Calculated properties

Within HSE06 ΔSCF on r2SCAN+rVV10 geometries, a surface O atom (bonded to 3 Hf, and to Hf of the adsorbate; 1.0 Å below the adsorbate-free surface's top heavy atom) beside the adsorbed product of the step O-H* + O-Hf(OtBu)3* → (O)2Hf(OtBu)2* + tBuOH (earlier: Hf(OtBu)4 binds at O-H and loses OtBu as tBuOH) on hydroxylated m-HfO2(-111) slab with 2.3 singly coordinated and 2.3 bridge-bonded OH groups per nm² of surface (surface coverage 0.76 nm⁻²) (remark: its lab check passed, but had no case like this; the product may have lower forms) is found to have a core-level O 1s binding energy (from the vacuum level of the adsorbate-free surface, calibrated to one measured line) of 535.39 eV and a core-level O 1s binding-energy shift (relative to the substrate's own line) of 0.19 eV. Within r2SCAN ΔSCF on r2SCAN+rVV10 geometries, a surface O atom (bonded to H and 2 Al, and to Al of the adsorbate; 0.1 Å above the adsorbate-free surface's top heavy atom) beside the adsorbed product of the step (O)2AlCl* + H2O → (O)2Al(OH)* + HCl (earlier: AlCl3 monomer binds at O-H and loses Cl as HCl, then the grafted group loses Cl as HCl to another O-H) on hydroxylated α-Al2O3(0001) (15.3 bridging OH/nm²) (surface coverage 0.73 nm⁻²) (remark: its lab check passed, but had no case like this; the product may have lower forms) is found to have a core-level O 1s binding energy (from the vacuum level of the adsorbate-free surface, calibrated to one measured line) of 537.06 eV, a core-level O 1s binding-energy shift (relative to the substrate's own line) of 2.82 eV, an initial-state part of the O 1s shift (relative to the substrate's own line) of 1.95 eV and a final-state (screening) part of the O 1s shift (relative to the substrate's own line) of 0.87 eV.